Calculated properties

Q: What does PBE give for WMoO6 [P21/m] (P21/m order with 33% unlike pairs) (remark: doubtful: it includes the strain energy of another functional's geometry)?
A: The energy relative to the P21/m order with 0% unlike pairs is -0.620 meV/atom.